Be2 N2 O7 (space group Pa-3, no. 205) / HSE06 / volume 10.0 Å³/atom
Ti2Ge2O5 (space group Pmma) / r2SCAN+U / volume 13.2 Å³/atom
F8 I1 Y1 (space group P21, no. 4) / r2SCAN+rVV10 / volume 15.2 Å³/atom
Cr1 O7 Sc1 Ta1 (space group C2/c, no. 15) / r2SCAN+rVV10 / volume 12.9 Å³/atom
Ba8 S2 Se5 (space group I4/mmm, no. 139) / r2SCANh / volume 38.0 Å³/atom
As3 Sc4 (space group Pnma, no. 62) / r2SCAN+rVV10 / volume 21.2 Å³/atom
La3 Si5 Y2 (space group Pnma, no. 62) / r²SCAN / volume 24.1 Å³/atom
N5 Ti4 Y1 (space group P21/m, no. 11) / r²SCAN / volume 10.4 Å³/atom